Computed values

Compound; Space group; Theory; Result
rhombohedral barium calcium tungsten oxide (Ba2CaWO6); R-3; r²SCAN; "number of electrons in occupied 5p states per Ba atom 5.9; occupied Ba 5p band centre relative to the VBM -10.63 eV; number of electrons in occupied 5d states per W atom 3.1; occupied W 5d band centre relative to the VBM -3.77 eV; number of electrons in occupied 2p states per O atom 5.1; occupied O 2p band centre relative to the VBM -1.75 eV"
rhombohedral AuCuPt2Sc4; R-3m; r²SCAN; "number of electrons in occupied 3d states per Sc atom 1.9; occupied Sc 3d band center relative to the Fermi level -2.61 eV; number of electrons in occupied 5d states per Pt atom 9.0; occupied Pt 5d band center relative to the Fermi level -3.80 eV; number of electrons in occupied 3d states per Cu atom 9.7; occupied Cu 3d band center relative to the Fermi level -3.23 eV"
Sr6MgW4O18; P1; r2SCAN+U; "number of electrons in occupied 5d states per W atom 3.1; occupied W 5d band centre relative to the VBM -5.89 eV; number of electrons in occupied 2p states per O atom 5.1; occupied O 2p band centre relative to the VBM -4.31 eV"
Cs2K2CdAs2; R-3m; r2SCAN+rVV10; "number of electrons in occupied 5p states per Cs atom 6.0; occupied Cs 5p band centre relative to the VBM -9.37 eV; number of electrons in occupied 3p states per K atom 6.0; occupied K 3p band centre relative to the VBM -14.77 eV; number of electrons in occupied 4d states per Cd atom 9.9; occupied Cd 4d band centre relative to the VBM -8.49 eV"
monoclinic Al2GaInS6; C2/c; r²SCAN; "number of electrons in occupied 3p states per Al atom 1.6; number of electrons in occupied 3p states per S atom 4.7; occupied S 3p band centre relative to the VBM -2.31 eV"
rhombohedral Ti3Mg2YS8; R-3m; r²SCAN; "number of electrons in occupied 4d states per Y atom 1.8; number of electrons in occupied 3d states per Ti atom 2.6; occupied Ti 3d band centre relative to the VBM -2.71 eV; number of electrons in occupied 3p states per S atom 4.9; occupied S 3p band centre relative to the VBM -3.69 eV"
orthorhombic Ga8Cu3Pd2; Cmmm; r²SCAN; "number of electrons in occupied 4d states per Pd atom 9.2; occupied Pd 4d band center relative to the Fermi level -4.06 eV; number of electrons in occupied 3d states per Cu atom 9.7; occupied Cu 3d band center relative to the Fermi level -3.82 eV; number of electrons in occupied 4s states per Ga atom 1.1; occupied Ga 4s band center relative to the Fermi level -6.74 eV"
rhombohedral BiCu4P10; R3m; r²SCAN; "number of electrons in occupied 3d states per Cu atom 9.7; occupied Cu 3d band center relative to the Fermi level -3.58 eV; number of electrons in occupied 6s states per Bi atom 1.9; occupied Bi 6s band center relative to the Fermi level -11.37 eV; number of electrons in occupied 6p states per Bi atom 2.9; occupied Bi 6p band center relative to the Fermi level -3.55 eV"
tetragonal InZnAu6; P4/mmm; r²SCAN; "number of electrons in occupied 5d states per Au atom 9.7; occupied Au 5d band center relative to the Fermi level -4.76 eV; number of electrons in occupied 3d states per Zn atom 10; occupied Zn 3d band center relative to the Fermi level -7.83 eV; number of electrons in occupied 5s states per In atom 1.4; occupied In 5s band center relative to the Fermi level -6.18 eV"
trigonal PdBiTeO6; P-31c; r²SCAN; "number of electrons in occupied 6s states per Bi atom 1.8; occupied Bi 6s band centre relative to the VBM -9.33 eV; number of electrons in occupied 6p states per Bi atom 1.2; occupied Bi 6p band centre relative to the VBM -5.39 eV; number of electrons in occupied 4d states per Pd atom 8.2; occupied Pd 4d band centre relative to the VBM -3.63 eV"
monoclinic InRbCs2O3; C2/m; r2SCAN+rVV10; "number of electrons in occupied 5p states per Cs atom 5.9; occupied Cs 5p band centre relative to the VBM -7.65 eV; number of electrons in occupied 4p states per Rb atom 5.9; occupied Rb 4p band centre relative to the VBM -10.36 eV; number of electrons in occupied 5s states per In atom 0.7; occupied In 5s band centre relative to the VBM -4.31 eV"
rhombohedral Al3Cu2; R-3m; r²SCAN; "number of electrons in occupied 3d states per Cu atom 9.7; occupied Cu 3d band center relative to the Fermi level -3.87 eV; number of electrons in occupied 3p states per Al atom 2.4; occupied Al 3p band center relative to the Fermi level -4.46 eV"
tetragonal MoTiBa2O6; I4/mmm; r2SCAN+U; "number of electrons in occupied 2p states per O atom 5.1; occupied O 2p band centre relative to the VBM -3.36 eV"
triclinic C12H10ClN3O4; P-1; r2SCAN+rVV10; "number of electrons in occupied 2p states per N atom 3.1; occupied N 2p band centre relative to the VBM -5.75 eV; number of electrons in occupied 3p states per Cl atom 5.0; occupied Cl 3p band centre relative to the VBM -3.25 eV"
hexagonal RhCe2Si3; P6/mmm; r²SCAN; "number of electrons in occupied 3p states per Si atom 2.8; occupied Si 3p band center relative to the Fermi level -3.15 eV"
hexagonal NbTaSn2S4; P-6m2; r²SCAN; "number of electrons in occupied 5s states per Sn atom 1.7; occupied Sn 5s band center relative to the Fermi level -6.58 eV; number of electrons in occupied 5p states per Sn atom 2.1; number of electrons in occupied 5d states per Ta atom 4.0; number of electrons in occupied 4d states per Nb atom 4.2; occupied Nb 4d band center relative to the Fermi level -3.14 eV"